{"compound": "beta-Si3N4", "system": "V_N–H_i complex, nitrogen site having 3 silicon neighbours, mean distance 1.74 Å, excess of spin-up over spin-down worth 0 μB at charge 0 and 1 μB at charge -1, charge 0 relaxed to a metastable form", "method": "DD-r2SCAN", "remark": "one charge is never the lowest (negative U); one vibration describes it poorly; from an extrapolated curve; such barriers missed their lab check, and real ones can be far lower", "classical capture barrier from the configuration-coordinate curves (electron capture at charge 0) [eV]": 0.35}
{"compound": "gaseous TeBr", "system": "name: tellurium monobromide", "method": "binary-encounter-Bethe (BEB) theory on G0W0 levels//ωB97X-D3(BJ)", "remark": "not checked against measurements", "electron energy at the peak of the ionization cross section [eV]": 53}
{"compound": "reaction Ni(PF3)4* → Ni(PF3)3* + PF3* on the Ni/Si termination of NiSi(111) precovered by PF3 at 1.9 per nm²", "system": "surface cell area 1.54 nm²", "method": "harmonic transition-state theory on optB88-vdW//rev-vdW-DF2", "remark": "the same calculation in rev-vdW-DF2 missed its lab check on clean surfaces' barriers; may be too fast, as any rise to the separated fragments isn't counted", "log10 of the forward rate constant in s⁻¹ (200 °C)": 0.8, "log10 of the forward rate constant in s⁻¹ (300 °C)": 2.7, "log10 of the forward rate constant in s⁻¹ (400 °C)": 4.0, "log10 of the reaction probability per collision from the gas (300 °C, if the layer doesn't block it)": -6.4}
{"compound": "zinc blende AlN with P on 8.33% of the anion sites", "system": "stress-free, Al48P4N44 cell", "method": "r2SCAN+rVV10", "mean Bader charge of Al [e]": 2.48, "mean Bader charge of N [e]": -2.49, "mean Bader charge of P [e]": -2.33}
{"compound": "clean (100) facet of TiC", "system": "ordered monolayer of the phosphonic acid C6H7O3P (R-PO(OH)2 → RPO3H* + ½ H2, R = phenyl), coverage 3.57 molecules nm⁻², 1 per surface cell", "method": "BEEF-vdW on rev-vdW-DF2 geometries", "remark": "not checked against measurements", "reaction energy per molecule (from the uncoated surface and the gas, negative if favourable) [eV]": -1.66, "work function of the uncoated surface [eV]": 4.65}
{"compound": "monoclinic Ga2O3", "system": "C_O–V_O complex, first O site 3-coordinate by Ga, mean 1.91 Å, second O site 4-coordinate by Ga, mean 2.01 Å, spin-only moments 1 μB (charge +1) and 0 μB (charge 0), charge +1 in a higher-lying local minimum", "method": "HSE", "remark": "one charge is never the lowest (negative U); such energies were too low in their lab check", "vertical emission energy if radiative (electron capture at charge +1) [eV]": 0.52, "vertical photoionization energy (electron release from charge 0) [eV]": 3.01}
{"compound": "short-circuited W(110)/Hf0.5Zr0.5O2(001)/W(110) capacitor with a polar Pca2_1 film", "system": "8 cation planes thick, ordered alloy, bcc W strained to fit the film, abrupt single-domain model, polarization counted from cubic fluorite, with Mo in place of all the outermost cations and 1 O added for each outermost cation at its top interface, polarized toward the top interface", "method": "RPBE on r2SCAN+rVV10 geometries", "remark": "not checked against measurements", "shift of the top interface's electron barrier from the stoichiometric interface's [eV]": 0.17}
{"compound": "product complex of the gas-phase protolysis Nb(N(CH3)2)5 + CH3CH(CH3)OH → Nb(CH3CH(CH3)O)(N(CH3)2)4 + HN(CH3)2", "system": "spin singlet", "method": "ωB97X-D3(BJ)", "H-N distance (bond that the reaction forms) [Å]": 1.02, "H-N Mayer bond order (bond that the reaction forms)": 0.92}
{"compound": "A-La2O3", "system": "Y_La–Y_La complex, charge -1, spin 1/2, about C1 symmetry, nucleus: La with 7 O at 2.31 to 2.74 Å, 3.97 Å from the atom with the most spin", "method": "DD-PBE0 on HSE06 geometries", "remark": "the defect's images may have set the spin's place", "net spin on the atom (in its Voronoi cell) [electrons]": 0.006}
{"compound": "C_Si at the CSL interface between B20-type CoSi(001) and bcc Ta(110)", "system": "substituting on the most compressed Si site, solute coverage 1 atom/1.15 nm², coincidence of 6:15 surface cells, twist angle 1°, in-plane strain in Ta of 2.7% and -3.2%", "method": "r²SCAN", "remark": "not checked against measurements; an idealized interface, with no sites tried inside the Ta; r2SCAN probably overstates its magnetism; a lower structure may exist; a lower, rearranged form isn't counted; may not be fully relaxed; the host has moments that may be an artifact; the interface was relaxed in a higher electronic state", "segregation energy from a substitutional site in bulk CoSi (negative if bound) [eV]": -0.81}
{"compound": "silicon (100) surface (2×1) whose dimers each carry one hydrogen atom and one OH group, with all the groups on the same side of the row", "system": "F atom (in F2S, which has no bond to the surface; bonded to S; one of 2 alike) of reacted SF4 (split into F2S (with no bond to the surface) and 2 × F (on Si)), adsorbed at a surface density of 0.85 × 10¹⁴ per cm²", "method": "r2SCAN+rVV10", "remark": "the surface is metastable, as it has a lower form; other products may be lower", "bond length F-S [Å]": 1.60, "height above the adsorbate-free surface's top heavy atom [Å]": 3.3}
{"compound": "bare rutile GeO2(110)", "system": "ordered monolayer of the phosphonic acid C18H39O3P (R-PO(OH)2 → RPO3H* + H*, R = octadecyl, H* on a surface anion)", "method": "BEEF-vdW on rev-vdW-DF2 geometries", "remark": "this kind of calculation missed its lab check; sensitive to the slab's thickness; at one density or more, not every molecule is bonded to the surface; at one density or more, protons moved, so the layer isn't quite the equation's product", "packing density with the lowest energy per molecule (out of 2.8, 3.74 and 4.2) [molecules/nm²]": 2.80}